- La on Si's site near the interface of nitrided SiO2 on the polar faces of 4H-SiC, 2.9 Å into the 4H-SiC from interface 1, the Si face, (0001), of 4H-SiC against nitrided SiO2: HSE06 (remark: one site in one model) transition level above valence band of 4H-SiC (+2/0) 0.46 eV, transition level above valence band of 4H-SiC (0/-1) 1.03 eV
- a C vacancy near the interface of Al2O3 on 4H-SiC(0001), 4.0 Å into the 4H-SiC from interface 1, the Si face, (0001), of 4H-SiC against Al2O3, at a site bonded to 4 Si: HISS (remark: one site in one model; the same calculation in HSE06 missed its lab check) transition level above valence band of 4H-SiC (+2/+1) 1.85 eV, transition level above valence band of 4H-SiC (+1/0) 1.95 eV, transition level above valence band of 4H-SiC (0/-1) 3.20 eV, transition level above valence band of 4H-SiC (-1/-2) 3.26 eV